Calculated properties

formula; case; functional; remark; result
ZrO2:(Ca,Mo) in the polar Pca2₁ phase, on 6.25% and 6.25% of cation sites respectively; zero stress, single Zr28Ca2Mo2O64 SQS cell, homogeneous polarization switching with polar and spacer layers interchanged; PBEsol; not checked against measurements; "switching barrier 23.7 meV per formula unit; energy of the reversed state relative to the start, with the dopants left in place -3.2 meV per formula unit; spontaneous polarization (half the charge switched along c) 53.4 μC/cm²"
HfO2:La (Pca2₁, 6.25% cation-site substitution, 1.56% of O sites vacant for charge balance); film orientation (001), biaxial strain -2%, one Hf30La2O63 SQS, switching path: uniform, via Pbcm, oxygen through the cation planes; r2SCAN+rVV10; not checked against measurements; "switching barrier 145.4 meV per formula unit; energy of the reversed state relative to the start, with the dopants left in place 5.4 meV per formula unit; spontaneous polarization (half the charge switched along c) 65.1 μC/cm²"
wurtzite AlN alloyed with Be and Ge at 12.5% and 12.5% of the cation sites, respectively; zero stress, one Al36Be6Ge6N48 SQS supercell, best unconstrained minimum-energy path found for switching 48 f.u.; r2SCAN; not checked against measurements; switching barrier 77.6 meV per formula unit
wurtzite AlN with Ca on 8.33% of the cation sites and Ti on 8.33% of the cation sites; (0001) film at -3% biaxial strain, one quasi-random Al40Ca4Ti4N48 cell, uniform polarization reversal through the layered hexagonal structure; r2SCAN; not checked against measurements; "switching barrier 612.2 meV per formula unit; energy of the reversed state relative to the start, with the dopants left in place 13.9 meV per formula unit; spontaneous polarization (half the charge switched along c) 141.4 μC/cm²"
polar orthorhombic (Pca21) HfO2 with Al on 6.25% of the cation sites and Mo on 3.12% of the cation sites; stress-free, one quasi-random Hf29Al2MoO64 cell, uniform polarization reversal with the polar and spacer layers swapping roles; r2SCAN+rVV10; not checked against measurements; "switching barrier 46.9 meV per formula unit; energy of the reversed state relative to the start, with the dopants left in place 10.6 meV per formula unit; spontaneous polarization (half the charge switched along c) 45.9 μC/cm²"
polar Pca2₁ ZrO2 with cation-site V and anion-site N fractions of 3.12% and 1.56% respectively; zero stress, one Zr31VO63N SQS supercell, best unconstrained minimum-energy path found for switching 32 f.u.; LDA; not checked against measurements; switching barrier 27.4 meV per formula unit
scandium-doped wurtzite Zn0.67Mg0.33O (8.33% of the cation sites) with 4.17% compensating cation vacancies; zero stress, one Zn26Mg16Sc4O48 SQS supercell, best unconstrained minimum-energy path found for switching 48 f.u.; r2SCAN+rVV10; "not checked against measurements; its saddle is one of uniform reversal"; switching barrier 16.8 meV per formula unit
HfO2:Ba (Pca2₁, 6.25% cation-site substitution, 3.12% of O sites vacant for charge balance); (001)-oriented film at 0% biaxial strain, single Hf30Ba2O62 special quasirandom structure, lowest unconstrained polarization-switching path found for 32 formula units; r2SCAN+rVV10; not checked against measurements; switching barrier 25.4 meV per formula unit
wurtzite AlN alloyed with Be and Ti at 25% and 25% of the cation sites, respectively; unstressed, one Al24Be12Ti12N48 SQS, uniform polarity inversion across the flat-layer hexagonal state; r2SCAN; not checked against measurements; "switching barrier 114.6 meV per formula unit; energy of the reversed state relative to the start, with the dopants left in place 7.4 meV per formula unit; spontaneous polarization (half the charge switched along c) 121.4 μC/cm²"
HfO2:(Sc,P) in the polar Pca2₁ phase, on 6.25% and 6.25% of cation sites respectively; zero stress, one Hf28Sc2P2O64 SQS supercell, best unconstrained minimum-energy path found for switching 32 f.u.; LDA; "not checked against measurements; the path passes a structure below both polar states; its saddle is one of uniform reversal"; switching barrier 20.3 meV per formula unit
HfO2:Sr (Pca2₁, 6.25% cation-site substitution, 3.12% of O sites vacant for charge balance); (001)-oriented film at 0% biaxial strain, single Hf30Sr2O62 special quasirandom structure, lowest unconstrained polarization-switching path found for 32 formula units; r2SCAN; not checked against measurements; switching barrier 28.9 meV per formula unit
non-centrosymmetric orthorhombic Pca21 ZrO2 with Se on 6.25% of the anion positions; unclamped Zr32O60Se4 supercell, homogeneous polarization inversion via centrosymmetric Pbcm, O shifting across the cation planes; LDA; not checked against measurements; "switching barrier 69.4 meV per formula unit; energy of the reversed state relative to the start, with the dopants left in place -0.4 meV per formula unit; spontaneous polarization (half the charge switched along c) 54.9 μC/cm²"